Simulation summary

As2 Ca1 O6 in P-31m, trigonal by r2SCAN, averaged at 300 K → direction-averaged hole mass 5.92 m_e
B1 C1 Co1 Sc1 in P4/nmm, tetragonal by r2SCAN → magnetic moment 0.00 μB/atom
Al1 Nb2 Pt1 in F-43m, cubic by r2SCAN → magnetic moment 0.22 μB/atom
O1 P1 Y1 Zn1 in R-3m, rhombohedral by r2SCAN → magnetic moment 0.00 μB/atom